First-principles data

Hf1 Mg3 O8 Zn3 (C2/m) | r2SCAN meta-GGA | mean distance between the hafnium site and the 6 closest atoms: 2.058 Å
Ge3 Hf1 O8 (P2/m) | r2SCAN meta-GGA | mean distance between the hafnium site and the 6 closest atoms: 2.045 Å
hafnium(IV) sulfide (C2/m) | r2SCAN meta-GGA | mean distance between the hafnium site and the 6 closest atoms: 2.540 Å
Hf1 Se6 Sn2 (C2/m) | r2SCAN+D3(BJ) | mean distance between the hafnium site and the 6 closest atoms: 2.687 Å